Simulation summary

Calculations on InSb:C (F-43m, N_C = 2.3×10²⁰ cm⁻³, 1.56% of Sb sites) (without spin-orbit coupling, r2SCAN+rVV10 cell size and shape kept as before doping, periodically spaced neutral dopants) with LAK on r²SCAN geometries (remark: not checked against measurements) yield a number of valence-band holes per acceptor of 1.

Calculations on ZnTe:Li (F-43m, N_Li = 2.8×10²⁰ cm⁻³, 1.56% of Zn sites) (without spin-orbit coupling, r2SCAN+rVV10 cell size and shape kept as before doping, periodically spaced neutral dopants) with DFT (r2SCAN) (remark: not checked against measurements) yield a number of valence-band holes per acceptor of 1.

With LAK on r²SCAN geometries, we obtain for InSb:Ge (F-43m, N_Ge = 4.5×10²⁰ cm⁻³, 3.12% of Sb sites) (without spin-orbit coupling, r2SCAN+rVV10 cell size and shape kept as before doping, periodically spaced neutral dopants) (remark: not checked against measurements) a number of valence-band holes per acceptor of 1.

Calculations on V-substituted 2H-MoTe₂ (P63/mmc, 2% of Mo replaced, N_V = 2.6×10²⁰ cm⁻³) (layered crystal in bulk form, neutral dopant superlattice, r2SCAN+rVV10 cell parameters of the undoped host, SOC excluded) with LAK on r²SCAN+rVV10 geometries (remark: not checked against measurements) yield a number of valence-band holes per acceptor of 1.

With LAK on r²SCAN geometries, we obtain for InSb (F-43m) with Zn on 6.25% of the In sites (9.0×10²⁰ cm⁻³) (periodic array of neutral dopants, at the undoped r2SCAN+rVV10 lattice, no spin-orbit coupling) (remark: not checked against measurements) a number of valence-band holes per acceptor of 1.

With DFT (r2SCAN), we obtain for P-4m2 InAlP₂ with 3.4×10²⁰ Mg atoms/cm³ occupying 3.12% of the In positions (ordered alloy, neutral dopants in a periodic supercell, undoped r2SCAN lattice parameters, without SOC) (remark: not checked against measurements) a number of valence-band holes per acceptor of 1.

Calculations on GaAlAs₂ (space group P-4m2) with 6.25% of the As atoms replaced by Si (1.4×10²¹ cm⁻³) (ordered alloy, neutral dopants in a periodic supercell, undoped r2SCAN lattice parameters, without SOC) with LAK on r²SCAN geometries (remark: not checked against measurements) yield a number of valence-band holes per acceptor of 1.

Calculations on 2H-MoS₂ (P63/mmc) with a substitutional Sb_S density of 7.7×10²⁰ cm⁻³ (2.08% of the S sublattice) (layered crystal in bulk form, neutral dopant superlattice, r2SCAN+rVV10 cell parameters of the undoped host, SOC excluded) with LAK on r²SCAN+rVV10 geometries (remark: not checked against measurements; one dopant per cell can't show mixed charge states) yield a number of valence-band holes per acceptor of 1.